Simulation summary

formula	symmetry	method	formation enthalpy [eV per atom]
gallium orthoniobate (GaNbO₄)	P4̄m2, #115	PBEsol	-2.3